1. In diffusion along the coincidence interface of Rh(111) with O-terminated α-quartz SiO2(0001), matched at 13:4 surface cells, rotated by 13.9°, SiO2 strained by -1.5% and -1.5%: DFT-r2SCAN (remark: this method missed its lab check; an idealized interface; metastable, as the host can rebuild around the defect; may depend on the cell's width) migration activation energy Em of interstitial(cy) In parallel to [-101] 1.53 eV, migration activation energy Em of interstitial(cy) In parallel to [1-21] 1.53 eV
2. InP(110) (clean surface), O atom (bonded to O, and to In of the surface) of intact adsorbed O2, coverage 0.68 per nm²: HSE06 ΔSCF on r²SCAN+rVV10 geometries (remark: its lab check passed, but had no case like this; a bond of the surface opens; less sure, as electrons probably drifted into a level that the hole pulls down) binding energy Eb of the oxygen 1s level with respect to the vacuum level of the surface without adsorbates (calibrated to one measured line) 535.85 eV
3. gas-phase dissociative ionization e⁻ + CoCp(NCMe) → Co(NCMe)⁺ + Cp + 2 e⁻, NCMe: acetonitrile: r²SCAN-D4//ωB97X-D3(BJ) (remark: not checked against measurements; a ground state's spin is unsure) 0 K thermochemical threshold energy 9.87 eV
4. the reaction SiCl3N(C(CH3)(NCH3))(CH3)* → Me-amd* + SiCl3* on Co/Si-terminated CoSi2(110), Me-amd: N,N'-dimethylacetamidinate: optB88-vdW//rev-vdW-DF2 (remark: not checked against measurements; a lower, chelated state may have been missed) reaction energy at infinite separation of the adsorbed species -1.45 eV
5. freestanding Hf0.5Zr0.5O2 membrane with (111) faces and 2 cation layers, derived from the centrosymmetric Pbcn polymorph, indexed on a 4.9 × 5.7 × 5.2 Å cell, Hf and Zr in alternate planes, bare: r²SCAN+rVV10 (remark: not checked against measurements; it may have no barrier to the lower form; only metastable) average bond length of 2-fold coordinated O at the surface with the lower vacuum level 1.98 Å, average Bader charge of 2-fold cation-coordinated oxygen at the lower-vacuum-level surface -1.27 e, average bond length of 3-fold coordinated O at the surface with the lower vacuum level 2.14 Å, average Bader charge of 3-fold cation-coordinated oxygen at the lower-vacuum-level surface -1.33 e
6. amorphous indium gallium zinc oxide with an atomic ratio of In:Ga:Zn = 2:3:1, O atom (bonded to 1 In and 2 Ga; 2.84 Å from the defect) (the lower in shift of 2 such) at an O vacancy holding two H (charge 0; as two H on metals; the missing O was bonded to 1 In and 2 Ga; nearest metals Ga at 1.8 Å, In at 2.2 Å, Ga at 2.4 Å, Ga at 3.4 Å and Ga at 3.8 Å): DFT-r2SCAN (remark: not checked against measurements; a learned potential made the glass; with the core hole its sign may differ) O 1s XPS binding energy shift (initial-state approximation) referenced to the mean of all O sites in the defect-free film -0.66 eV, O 1s binding energy shift in the initial-state approximation, relative to the same atom without the defect 0.12 eV
7. β-Si3N4(0001) with 6.0 F and 6.0 NH per nm², surface F atom (bonded to Zr of the adsorbate; accepting 3 H bonds from N; 0.4 Å above the adsorbate-free surface's top heavy atom) beside reacted Zr(NMe2)4 (split into C6H18FN3Zr (with F from the slab, with no bond to the surface) and C2H6N (on Si)), coverage 0.67 per nm²: r²SCAN ΔSCF on r²SCAN+rVV10 geometries (remark: its lab check passed, but had no case like this; other products may be lower) binding energy Eb of the fluorine 1s level with respect to the vacuum level of the surface without adsorbates (calibrated to one measured line) 689.67 eV
8. bare (100)-oriented TiC surface, ordered monolayer of the amine C4H11N (R-NH2 → RNH2*, R = butyl), 4.29 molecules per nm², 2 per cell: BEEF-vdW on rev-vdW-DF2 geometries (remark: this kind of calculation missed its lab check; such changes were mostly too negative) coating-induced work function change -2.20 eV
9. Al3Ni2 [No. 164], Sb in solid solution, rich limits set by the pure elements or spontaneous vacancies, ignoring other compounds: DFT-r2SCAN (remark: this method missed its lab check; this route is in doubt) Ni-rich equilibrium activation enthalpy of diffusion via V_Al, with its most stable site as the zero of energy 2.81 eV, equilibrium Ea for Al-vacancy-assisted diffusion from the ground-state site, Al-rich 3.87 eV
10. amorphous In-Ga-Zn oxide (In:Ga:Zn = 1:1:4), O atom (bonded to 1 Ga and 2 Zn at 1.85 to 1.92 Å), defect-free, quenched sample 5: LAK on r²SCAN geometries (remark: such values missed their lab check; a learned potential made the glass) ¹⁷O QCC (C_Q) 5.58 MHz
11. non-polar orthorhombic (Pbcn) HfO2 with Al on 12.5% of the cation sites, Si on 6.25% of the cation sites and compensating vacancies on 3.12% of the O sites, stress-free, one quasi-random Hf26Al4Si2O62 cell: r²SCAN+rVV10 mean Al charge state from Bader partitioning, positive for electron loss 2.60 e, mean Hf charge state from Bader partitioning, positive for electron loss 2.73 e, mean Si charge state from Bader partitioning, positive for electron loss 3.31 e, mean O charge state from Bader partitioning, positive for electron loss -1.42 e
12. reaction Ti(N(CH3)2)2Cl2* + SiI3* → Ti(N(CH3)2)2Cl* + SiClI3* on Si-terminated C49-TiSi2(021) (axes a < c < b): rev-vdW-DF2 (remark: further bonds break past the saddle) Ti–Cl distance in the transition state, breaking bond 2.71 Å, dTS(Cl-Si), forming bond 2.61 Å, modulus of the imaginary harmonic frequency of the transition structure on a rigid slab 116 cm⁻¹, transition-state net Bader charge of the adsorbate -1.39 e, ΔZPE‡ (forward) -0.02 eV
13. Ni2Si [Pnma], B trapped at a vacancy of Si, B next to 9 Ni: DFT-r2SCAN (remark: rough, from a coarse k-mesh) relaxation volume ΔV_rel -5.3 Å³
14. P21/c monoclinic phase of Hf0.25Zr0.75O2 with Y dopants at 6.25% of cation sites and charge-neutralizing O vacancies at 1.56% of sites, stress-free, one quasi-random Zr23Hf7Y2O63 cell: r²SCAN+rVV10 (remark: not checked against measurements) BH 189 GPa, shear modulus G (VRH) 89 GPa
15. gas-phase dissociation YCl3(thf)⁻ → YCl2(thf) + Cl⁻, thf: tetrahydrofuran: ωB97M-V//ωB97X-D3(BJ) (remark: not checked against measurements) ΔE of dissociation at 0 K 2.43 eV
16. Al2O3/In0.5Ga0.5As(110) interface, Ga atom (bonded to 3 As at 2.40 to 2.42 Å; 2.6 Å from the defect's centre; 1.4 Å into the In0.5Ga0.5As from the interface) at an As dangling bond (backed by two Ga and one In) with added F (charge 0; 0.9 Å into the In0.5Ga0.5As from the interface) in a stack: r²SCAN ΔSCF on HSE06 geometries (remark: atoms' shifts narrowly missed their lab check; one small model of the interface; the alloy is an ordered stand-in) Ga 2p core-level shift (CLS) from the mean binding energy inside the In0.5Ga0.5As in the absence of the defect 0.53 eV
17. rocksalt MgO with 2 Ge_Mg and 2 V_Mg per 16 f.u., lowest arrangement found, stress-free, space group P4mm: HSE06 on r²SCAN+rVV10 geometries (remark: not checked against measurements) theoretical VBM–CBM gap 4.86 eV
18. Cu [Fm-3m], adsorbed atomic B on the (111) surface, unreconstructed, with the A step (close-packed, with a square microfacet), on the vicinal (557) surface with terraces 12.4 Å wide, one B per 7.6 Å of step, with B in the terrace's middle, in an fcc hollow, bonded to 3 Cu of the terrace: DFT-PBEsol (remark: converged only to about 0.04 eV) work function change relative to the clean surface 0.09 eV
19. hydroxylated (111) face of MgO carrying 13.1 bridge-bonded OH groups per square nanometer, onto which 8.7 HCl per square nanometer have been adsorbed, reaction HCl(g) → HCl(surface, split or whole), 0.92 nm² cell: r²SCAN+rVV10 (remark: not checked against measurements; a rebuilt layer, which a real surface needn't reach) mean energy change of the reaction on going from zero to this coverage -0.82 eV, ΔEr averaged over the coverage interval starting at 6.6 nm⁻² and ending at this coverage -0.68 eV
20. bond-breaking step Si3H8* → SiH3SiH2* + SiH3* on Ni/Si-terminated NiSi(111) with a pre-adsorbed iPr-dad layer of 0.6 nm⁻², 1.54 nm² cell, iPr-dad: 1,4-diisopropyl-1,4-diazabutadiene: harmonic transition-state theory on r²SCAN+rVV10//rev-vdW-DF2 (remark: the same calculation in rev-vdW-DF2 missed its lab check on clean surfaces' barriers; an adsorbed state may be short-lived; a lower path, on which other bonds change too, may exist) log10 k_fwd (s⁻¹) at 200 °C 8.2, log10 k_fwd (s⁻¹) at 300 °C 8.6, log10 k_fwd (s⁻¹) at 400 °C 8.9
21. fluorinated (111) facet of bixbyite-phase Y2O3 with 3.1 bridge-bonded F per nm², etch step *YF + *O + HF(g) + HF(g) → *YF-F + *O-H + HF(g) (HF splitting its H-F bond over YF and O, with a second HF as the proton's relay), at a site with one Y that starts bonded to O at 2.21, O at 2.27, O at 2.30, O at 2.32, O at 2.34 and F at 2.40 Å, 1.94 nm² cell: r²SCAN+rVV10 zero-point energy correction to the reaction energy from separated reactants to separated products 0.10 eV
22. hydroxyl-covered wurtzite-type ZnO(0001) bearing 5.6 bridge-bonded OH groups per square nanometer, S atom (bonded to 2 H, and to Zn of the surface) of intact adsorbed H2S, coverage 0.92 per nm²: r²SCAN+rVV10 (remark: the slab has an unscreened polarization field; at best metastable, as a reacted form is lower; a bond of the surface opens) r(S-H) 1.35 Å, sulfur–zinc bond distance to the surface 2.49 Å, Δz above the uppermost heavy atom of the adsorbate-free surface 1.1 Å
23. non-crystalline In-Zn oxide of metal composition In:Zn = 1:1, In atom (neighbours O at 2.04, 2.08, 2.09 and 2.16 Å; nearest metal Zn at 3.06 Å; 2.76 Å from the defect) at interstitial H (charge +1; as a hydroxyl; nearest metals In at 2.6 Å, In at 2.6 Å, In at 2.8 Å, Zn at 2.9 Å and Zn at 3.1 Å): DFT-r2SCAN (remark: not checked against measurements; a learned potential made the glass; without the cell's charged background, about 0.2 eV higher per unit of positive charge; with the core hole its sign may differ) In 1s XPS binding energy shift (initial-state approximation) referenced to the mean of all In sites in the defect-free film 0.45 eV, In 1s binding energy shift in the initial-state approximation, relative to the same atom without the defect 0.34 eV
24. reaction AlH3(N(CH3)3)* → AlH2(N(CH3)3)* + H* on a molybdenum (110) surface precovered with 8.0 Cl nm⁻², 1.12 nm² cell: harmonic transition-state theory on r²SCAN+rVV10//rev-vdW-DF2 (remark: the same calculation in rev-vdW-DF2 missed its lab check on clean surfaces' barriers; the layer rearranges into a higher form than its reference, and a lower one may exist; it may split as it lands; the barrier may be too high, as the path starts above the reactants' lowest state; the saddle has no imaginary mode on a rigid slab; may be too fast, as any rise to the separated fragments isn't counted) log10 k_fwd (s⁻¹) at 200 °C 9.1, log10 k_fwd (s⁻¹) at 300 °C 9.8, log10 k_fwd (s⁻¹) at 400 °C 10.2
25. aqueous cleavage of the Sn-O bond of Sn(CH3)(OH)2-OSn(OH)2CH3 (a cluster model of a tin-oxo resist) by HF2⁻ with NH4⁺, 3 further explicit waters, etchant at 1 mol/L, its parts already together, a path on which the metal first binds the new group: PBE0-D3(BJ)/SMD//B3LYP-D4 (remark: this method missed its lab check; the metal has fewer neighbors than in many solids, so may react far more easily than its film; the metal may hold too few waters; ωB97M-V's barriers on metals are below measured ones; forms with a further bridge, which can be much lower, were left out) ΔG‡(25 °C, largest rise from reactants or any earlier minimum) 27.8 kJ/mol, common logarithm of the transition-state theory (TST) rate per bond per second with 1 molar pre-associated etchant at 25 °C 7.9
26. SiH2(NHtBu)2 adsorbed on GaN(0001), with NH2 on three in four of the top Ga atoms and NH3 on the rest, coverage 0.95 per nm², intact: r²SCAN+rVV10 (remark: not checked against measurements; the slab has an unscreened polarization field) adsorption energy, negative when adsorption is favourable -0.78 eV
27. the reaction Al(CH3CH(CH2)CH3)3Cl* + Co(tmeda)Cl* → Co(CH3CH(CH2)CH3)(tmeda)Cl* + Al(CH3CH(CH2)CH3)2Cl* on Al/Co-terminated CoAl(110), tmeda: tetramethylethylenediamine: rev-vdW-DF2 (remark: this method missed its lab check; only an estimate, as no saddle converged) activation barrier with respect to the separately adsorbed reactants 2.08 eV
28. hafnium orthosilicate [No. 141], Ti(Hf), charge -1, spin 1/2, about D2d symmetry, nucleus: O with 1 Si at 1.63 Å and 2 Hf at 2.11 to 2.25 Å, 4.35 Å from the atom with the most spin, mean of 8 alike: DFT-HSE06 ¹⁷O HFC principal value Aii (lowest in magnitude) -0.15 MHz, principal component of A(¹⁷O) with the second-largest magnitude -0.16 MHz, ¹⁷O HFC principal value Aii (greatest in magnitude) -0.64 MHz, core correction A1c to the ¹⁷O Fermi-contact hyperfine coupling 0.02 MHz
29. Cu(Me-amd) adsorbed on Al-terminated θ-CuAl2(001) precovered with 6.2 C2H5 per nm², 1.46 nm² cell, Me-amd: N,N'-dimethylacetamidinate: r²SCAN+rVV10//rev-vdW-DF2 (remark: the same calculation in rev-vdW-DF2 missed its lab check on clean surfaces; the surface itself rearranges; the layer rearranges into a higher form than its reference, and a lower one may exist; an adsorbed state may be short-lived; the layer has a lower arrangement that the search missed) adsorption energy difference from the bare surface (positive if weaker) 1.52 eV
30. gaseous WCl5(SMe), name: pentachloro(methanethiolato)tungsten: G0W0@ωB97X-D3(BJ)//ωB97X-D3(BJ) (remark: not checked against measurements) vertical ionization energy from occupied level 7 (counted from the HOMO, degenerate levels as one) 13.0 eV, vertical ionization energy from occupied level 8 (counted from the HOMO, degenerate levels as one) 13.3 eV, vertical ionization energy from occupied level 9 (counted from the HOMO, degenerate levels as one) 13.8 eV, vertical ionization energy from occupied level 10 (counted from the HOMO, degenerate levels as one) 14.1 eV, vertical ionization energy from occupied level 11 (counted from the HOMO, degenerate levels as one) 14.7 eV, vertical ionization energy from occupied level 12 (counted from the HOMO, degenerate levels as one) 15.2 eV
31. non-crystalline In-Ga oxide of metal composition In:Ga = 3:1, In atom (bonded to 5 O; to 4 O without the defect; 2.71 Å from the defect) at an O vacancy holding two H (charge +2; as one H on metal and a hydroxyl; the missing O was bonded to 2 In and 2 Ga; nearest metals Ga at 1.8 Å, In at 2.4 Å, Ga at 2.4 Å, In at 2.4 Å and Ga at 3.4 Å): LAK on r²SCAN geometries (remark: such values missed their lab check, which had only other elements; a learned potential made the glass) ¹¹⁵In quadrupolar coupling constant C_Q -378 MHz
32. amorphous form of InGaZnO4, O atom (bonded to 2 In, 1 Ga and 1 Zn; 2.93 Å from the defect) at an O vacancy (charge +2; the missing O was bonded to 3 In; nearest metals In at 2.1 Å, In at 2.2 Å, In at 2.4 Å, Ga at 3.2 Å and In at 3.3 Å): LAK on r²SCAN geometries (remark: such values missed their lab check; a learned potential made the glass) ¹⁷O QCC (C_Q) 2.83 MHz